First-principles data

With G0W0 with the Bethe-Salpeter equation (from r²SCAN), we obtain for SrCd2Cl6 in P-31m a lowest zero-momentum exciton energy EX (G0W0/BSE) of 5.96 eV and a calculated exciton binding energy Eb accounted for in the optical band gap of 0.84 eV.
With G0W0 with the Bethe-Salpeter equation (from r²SCAN), we obtain for Ce2Nd2O7 in Fd-3m (remark: 4f levels left out) a lowest zero-momentum exciton energy EX (G0W0/BSE) of 3.54 eV and a calculated exciton binding energy Eb accounted for in the optical band gap of 0.47 eV.
Calculations on 6H-carborundum with G0W0 with the Wannier-Mott model (from r²SCAN) (remark: with the binding by the Wannier-Mott model) yield a lowest zero-momentum exciton energy EX (G0W0/BSE) of 4.37 eV.
With G0W0 with the Bethe-Salpeter equation (from r²SCAN), we obtain for Mg2NF in I41/amd a lowest zero-momentum exciton energy EX (G0W0/BSE) of 4.43 eV and a calculated exciton binding energy Eb accounted for in the optical band gap of 0.36 eV.
With G0W0 with the Bethe-Salpeter equation (from r²SCAN), we obtain for Cs2Li2TiO4 in P-1 a lowest zero-momentum exciton energy EX (G0W0/BSE) of 5.29 eV and a calculated exciton binding energy Eb accounted for in the optical band gap of 1.34 eV.
Calculations on PbSb2O6-type strontium metaantimonate with G0W0 with the Bethe-Salpeter equation (from r²SCAN) yield a lowest zero-momentum exciton energy EX (G0W0/BSE) of 5.32 eV and a calculated exciton binding energy Eb accounted for in the optical band gap of 0.58 eV.
Calculations on sodium lutetium sulfide in R-3m with G0W0 with the Bethe-Salpeter equation (from r²SCAN) yield a lowest zero-momentum exciton energy EX (G0W0/BSE) of 4.57 eV and a calculated exciton binding energy Eb accounted for in the optical band gap of 0.49 eV.
Calculations on SnGe4O9 in C2 with G0W0 with the Bethe-Salpeter equation (from r²SCAN) yield a lowest zero-momentum exciton energy EX (G0W0/BSE) of 5.02 eV and a calculated exciton binding energy Eb accounted for in the optical band gap of 0.81 eV.
Calculations on Mg2CdO3 in P-3m1 with G0W0 with the Bethe-Salpeter equation (from r²SCAN) yield a lowest zero-momentum exciton energy EX (G0W0/BSE) of 4.10 eV and a calculated exciton binding energy Eb accounted for in the optical band gap of 0.39 eV.
Calculations on CaSbO3 in R3 with G0W0 with the Bethe-Salpeter equation (from r²SCAN) yield a lowest zero-momentum exciton energy EX (G0W0/BSE) of 3.54 eV and a calculated exciton binding energy Eb accounted for in the optical band gap of 0.43 eV.